DFT results

With AM05, we obtain for Zn substituting for Bi in Bi2CuO4 (P4/ncc) (1 in 8) (remark: not the ground state; doubtful) a total spin magnetic moment of the cell of 0.045 Bohr magnetons and a largest single-site spin moment (m_max) of 0.008 Bohr magnetons.
Calculations on Sc₄HfN₄ (I4/m, No. 87) with LAK yield an electronic density of states near the Fermi level (within about 0.4 eV) of 0.323 states/eV per atom.